Computed values

monoclinic (P21/c) Hf0.5Zr0.5O2 with Ta on 6.25% of the cation sites and N on 3.12% of the anion sites (stress-free, one quasi-random Hf15Zr15Ta2O62N2 cell) was studied in DFT-LDA, where its mean static permittivity (at fixed strain) equals 18.9, its lowest principal static permittivity (at fixed strain) equals 15.5, its middle principal static permittivity (at fixed strain) equals 19.9 and its highest principal static permittivity (at fixed strain) equals 21.4. monoclinic (P21/c) Hf0.5Zr0.5O2 with B on 6.25% of the cation sites and compensating vacancies on 1.56% of the O sites (stress-free, one quasi-random Hf15Zr15B2O63 cell) was studied in HSE06 hybrid DFT, where its mean static permittivity (at fixed strain) equals 17.4, its lowest principal static permittivity (at fixed strain) equals 15.2, its middle principal static permittivity (at fixed strain) equals 17.9 and its highest principal static permittivity (at fixed strain) equals 19.0. perovskite CaZrO3 ((001) film at -3% biaxial strain, space group P21/m, pseudocubic axes a ≤ b, single domain at 0 K and fixed strain) was studied in DFT-LDA (remark: not checked against measurements), where its mean static permittivity equals 37.0, its static permittivity normal to the film equals 40.3, its static permittivity along a equals 20.1, its static permittivity along b equals 50.5 and its static permittivity along c equals 40.3. Within r2SCAN+rVV10, dual cation-doped m-ZrO<sub>2</sub> (P21/c) with La on 6.25% and Y on 6.25% of cation sites and charge-compensating vacancies on 3.12% of O sites (fully relaxed, single Zr<sub>28</sub>La<sub>2</sub>Y<sub>2</sub>O<sub>62</sub> SQS) is found to have a mean static permittivity (at fixed strain) of 20.6, a lowest principal static permittivity (at fixed strain) of 17.6, a middle principal static permittivity (at fixed strain) of 21.1 and a highest principal static permittivity (at fixed strain) of 23.0. Within r2SCAN meta-GGA, P42/nmc HfO<sub>2</sub> containing 6.25 cation% La, compensating O vacancies on 1.56% and further uncompensated O vacancies on 3.12% of the O sites (fully relaxed, single Hf<sub>30</sub>La<sub>2</sub>O<sub>61</sub> SQS) (remark: the same calculation in r2SCAN+rVV10 missed its lab check; the tetragonal cell is distorted, and is tetragonal only on average) is found to have a mean static permittivity (at fixed strain) of 31.1, a lowest principal static permittivity (at fixed strain) of 26.1, a middle principal static permittivity (at fixed strain) of 29.1 and a highest principal static permittivity (at fixed strain) of 38.0. rutile TiO2 with 1 Sn for Ti in 8 formula units ((101) film clamped to the lattice of RuO2, space group P-1, the ideal rutile cell's axes, single domain at 0 K and fixed strain) was studied in DFT-LDA (remark: the same calculation in r2SCAN+rVV10 missed its lab check; functionals disagree on whether it's polar; for one orientation of the dopants; undoped rutile TiO2 comes out much too soft), where its mean static permittivity equals 204, its static permittivity normal to the film equals 255, its static permittivity along a equals 285, its static permittivity along b equals 172 and its static permittivity along c equals 156. Within DFT-LDA, tetragonal-phase Hf<sub>0.5</sub>Zr<sub>0.5</sub>O<sub>2</sub> with space group P42/nmc (-3% biaxial strain relative to the polar phase's (011) plane, lowest-energy orientation for this phase, one Hf<sub>16</sub>Zr<sub>16</sub>O<sub>64</sub> SQS cell) (remark: the same calculation in r2SCAN+rVV10 missed its lab check; the tetragonal cell is distorted, and is tetragonal only on average) is found to have a mean static permittivity (at fixed strain) of 18.5, a static permittivity normal to the film (at fixed strain, with its fourfold axis at about 45° to the film's normal) of 15.2, a lowest principal static permittivity (at fixed strain) of 14.1, a middle principal static permittivity (at fixed strain) of 19.8 and a highest principal static permittivity (at fixed strain) of 21.6. P42/nmc HfO<sub>2</sub> containing 6.25 cation% Al, compensating O vacancies on 1.56% and further uncompensated O vacancies on 3.12% of the O sites (fully relaxed, single Hf<sub>30</sub>Al<sub>2</sub>O<sub>61</sub> SQS) was studied in DFT-LDA (remark: the same calculation in r2SCAN+rVV10 missed its lab check; the tetragonal cell is distorted, and is tetragonal only on average), where its mean static permittivity (at fixed strain) equals 26.0, its lowest principal static permittivity (at fixed strain) equals 21.1, its middle principal static permittivity (at fixed strain) equals 27.7 and its highest principal static permittivity (at fixed strain) equals 29.3. monoclinic P21/c HfO<sub>2</sub> with 18.8% cation-site In doping and 4.69% of O sites vacant for charge compensation (fully relaxed, single Hf<sub>26</sub>In<sub>6</sub>O<sub>61</sub> SQS) was studied in r2SCAN+rVV10, where its mean static permittivity (at fixed strain) equals 16.1, its lowest principal static permittivity (at fixed strain) equals 13.8, its middle principal static permittivity (at fixed strain) equals 16.7 and its highest principal static permittivity (at fixed strain) equals 17.8. Within HSE06 hybrid DFT, (La,Si):Hf<sub>0.5</sub>Zr<sub>0.5</sub>O<sub>2</sub>, tetragonal P42/nmc, 6.25% La plus 3.12% Si cation-site substitution with compensating vacancies on 1.56% of O sites (fully relaxed, single Zr<sub>15</sub>Hf<sub>14</sub>La<sub>2</sub>SiO<sub>63</sub> SQS) (remark: the same calculation in r2SCAN+rVV10 missed its lab check; the tetragonal cell is distorted, and is tetragonal only on average) is found to have a mean static permittivity (at fixed strain) of 35.8, a lowest principal static permittivity (at fixed strain) of 22.4, a middle principal static permittivity (at fixed strain) of 41.4 and a highest principal static permittivity (at fixed strain) of 43.5. monoclinic (P21/c) HfO2 with Si on 6.25% of the cation sites (clamped to the polar phase's (111) plane at +1% biaxial strain, in its own lowest orientation, one quasi-random Hf30Si2O64 cell) was studied in DFT (PBEsol) (remark: not checked against measurements; the monoclinic phase is strongly distorted), where its mean static permittivity (at fixed strain) equals 27.8, its static permittivity normal to the film (at fixed strain, with its long axis at about 55° to the film's normal, its twofold axis at about 55° to the film's normal and the normal within its acute angle) equals 24.2, its mean optical permittivity equals 4.87, its lowest principal static permittivity (at fixed strain) equals 17.4, its middle principal static permittivity (at fixed strain) equals 25.9 and its highest principal static permittivity (at fixed strain) equals 40.0. Within DFT (PBEsol), monoclinic (P21/c) Hf0.5Zr0.5O2 with Mg on 3.12% of the cation sites and compensating vacancies on 1.56% of the O sites (clamped to the polar phase's (111) plane at -1% biaxial strain, in its own lowest orientation, one quasi-random Zr16Hf15MgO63 cell) (remark: not checked against measurements; the monoclinic phase is strongly distorted) is found to have a mean static permittivity (at fixed strain) of 23.5, a static permittivity normal to the film (at fixed strain, with its long axis at about 55° to the film's normal, its twofold axis at about 55° to the film's normal and the normal within its acute angle) of 21.7, a mean optical permittivity of 5.05, a lowest principal static permittivity (at fixed strain) of 16.9, a middle principal static permittivity (at fixed strain) of 22.5 and a highest principal static permittivity (at fixed strain) of 31.0.